## ZrCrAu8 (space group P4/m)
r²SCAN+rVV10 results
heat of formation: -0.26 eV atom⁻¹

## In3GaPSb3 (space group R3m)
hybrid DFT (HSE06) results
heat of formation: -0.21 eV atom⁻¹

## ordered Sn0.5Ge0.5Se2 (space group P-42c)
DFT-PBEsol results
heat of formation: -0.24 eV atom⁻¹

## Na2Zn2PAs (space group P-6m2)
MS2 results
heat of formation: -0.38 eV atom⁻¹